product complex of the gas-phase ligand exchange Sc(N(CH3)2)3 + AlCl3 → Sc(N(CH3)2)2Cl + Al(N(CH3)2)Cl2, spin-zero state; ωB97X-D3(BJ); Sc–N separation for the bond that undergoes scission in the reaction 2.20 Å; Mayer bond order (MBO) of the Sc–N bond cleaved during the reaction 0.49; Al–Cl separation for the bond that undergoes scission in the reaction 4.78 Å; Mayer bond order (MBO) of the Al–Cl bond cleaved during the reaction 0.00; d(Sc–Cl) for the bond formed by the reaction 2.34 Å; Mayer bond index of the Sc-Cl bond that the reaction creates 1.04